DFT results

Compound  Space group  Case  Method  Remark  Result
h-BN  No. 194  Si-Mg pair (Si_{B}–Mg_{B}), at the measured lattice, charge +1, spin 1/2, about C1 symmetry, nucleus: B with 3 N at 1.43 to 1.44 Å, 1.43 Å from the atom with the most spin  DD-PBE0 on HSE06 geometries  -  isotropic ¹¹B hyperfine coupling constant -20.0 MHz; ¹¹B anisotropic hyperfine constant b (A∥ = a + 2b) 4.68 MHz; boron-11 quadrupole coupling constant (QCC) 3.75 MHz; Voronoi spin population of the atom 0.001 electrons
4H-SiC  -  Sc-B pair (Sc_{Si}–B_{Si}), 4H polytype, charge -1, spin 1/2, on the hexagonal site of Si and the quasi-cubic site of Si, about Cs symmetry, nucleus: B with 4 C at 1.69 to 1.82 Å, part of the defect, 1.69 Å from the atom with the most spin  r2SCAN on HSE06 geometries  in a test radical the isotropic part was over 25% off the all-electron value  isotropic ¹¹B hyperfine coupling constant -25.3 MHz; ¹¹B anisotropic hyperfine constant b (A∥ = a + 2b) 1.51 MHz